SevenNet-l3i5 (machine-learned potential) gives LaCdAg3Si2 [Amm2] a bulk modulus K of 87 GPa.